Calculations on chlorine substituting for oxygen in amorphous InGaZnO4 with a low density of 5.24 g/cm³ (threefold O site in the pristine host, with Ga at 1.82 Å and In at 2.15 and 2.19 Å) with HSE06 (remark: a learned potential made the glass; not checked against measurements; one site in one model) yield a reaction energy ΔE for V_O (charge 0) + ½Cl2 → filled site (charge +1) with EF at the conduction band minimum (negative if favourable) of -2.44 eV and a reaction energy ΔE for V_O (charge +2) + ½Cl2 → filled site (charge +1) with EF at the conduction band minimum (negative if favourable) of -3.36 eV. With HSE06 (relaxed in HSE06), we obtain for F on O's site in amorphous In-Ga-Zn oxide (In:Ga:Zn = 4:2:3) (at an O site originally bonded to Ga at 1.82 Å, Zn at 1.97 Å, Zn at 2.02 Å, In at 2.26 Å) (remark: a learned potential made the glass; not checked against measurements; one site in one model) a reaction energy ΔE for V_O (charge 0) + ½F2 → filled site (charge +1) with EF at the conduction band minimum (negative if favourable) of -4.39 eV and a reaction energy ΔE for V_O (charge +2) + ½F2 → filled site (charge +1) with EF at the conduction band minimum (negative if favourable) of -4.05 eV.